amorphous SiO₂ with a surface OH density of 4.1 nm⁻², C atom (in C6H6N; bonded to 2 C and N) of the adsorbed product of the step OH* + aniline → NHPh* + H2O, areal coverage of 0.69 per square nanometer / PBEsol ΔSCF on r²SCAN+rVV10 geometries (remark: not checked against measurements; one small patch, and a learned potential made the glass; the surface is metastable, as it has a lower form; the product may have lower forms) / C 1s XPS chemical shift with respect to aniline in the gas phase (C bonded to N and 2 C): -0.06 eV